Computed values

With transition-state theory on optB88-vdW//r2SCAN+rVV10, we obtain for the reaction [C5H4N]* + HfCp(NMe2)3 → NMe2* + [C5H4N]Hf(C5H5)(NMe2)2* (HfCp(NMe2)3 = (cyclopentadienyl)tris(dimethylamido)hafnium) at a full inhibitor layer of pyridine (bound by pyridine → C5H4N* + ½ H2; 4.7 per nm²) on bare W(110) slab (supercell area 1.48 nm², p_gas = 10 Pa) (remark: not checked against measurements; from a constrained structure, not a true saddle; the final products' energy is unknown; with estimated vibrations) a base-10 logarithm of the per-site net rate in s⁻¹ at 150 °C, assuming no competing reactions of -72.9, a base-10 logarithm of the per-site net rate in s⁻¹ at 250 °C, assuming no competing reactions of -60.4 and a base-10 logarithm of the per-site net rate in s⁻¹ at 350 °C, assuming no competing reactions of -51.8.